Computed values

Q: What does r2SCAN meta-GGA give for HfTi₂AlC in P4/mmm?
A: The colour CIELAB (L*) is 76, the colour CIELAB (a*) is 0.00, the colour CIELAB (b*) is -4 and the colour CIELAB (C*) is 4.

Q: What does r2SCAN meta-GGA give for BaAg in Pnma?
A: The colour CIELAB (L*) is 78, the colour CIELAB (a*) is 2, the colour CIELAB (b*) is 5 and the colour CIELAB (C*) is 6.

Task: estimate the r2SCAN meta-GGA result for Ti₂TaP₂ in P4/mbm.
Answer: colour CIELAB (L*) 76, colour CIELAB (a*) 3, colour CIELAB (b*) 4 and colour CIELAB (C*) 5

Q: What does r2SCAN meta-GGA give for ScPd₁₄In in P4/mmm?
A: The colour CIELAB (L*) is 82, the colour CIELAB (a*) is 2, the colour CIELAB (b*) is 2 and the colour CIELAB (C*) is 3.

Task: estimate the r2SCAN meta-GGA result for Nb6CS2 in P21/c.
Answer: colour CIELAB (L*) 80, colour CIELAB (a*) 1, colour CIELAB (b*) 2 and colour CIELAB (C*) 2

Task: estimate the r2SCAN meta-GGA result for Ag₅Zn₄Sn in P4/mmm.
Answer: colour CIELAB (L*) 90, colour CIELAB (a*) 1, colour CIELAB (b*) 2 and colour CIELAB (C*) 2

Q: What does r2SCAN meta-GGA give for ScCuAu4Zn2 in R-3m?
A: The colour CIELAB (L*) is 81, the colour CIELAB (a*) is 5, the colour CIELAB (b*) is 4 and the colour CIELAB (C*) is 6.

Task: estimate the r2SCAN meta-GGA result for SrMg₆Ag₂ in P4/mmm.
Answer: colour CIELAB (L*) 92, colour CIELAB (a*) 0.00, colour CIELAB (b*) -2 and colour CIELAB (C*) 2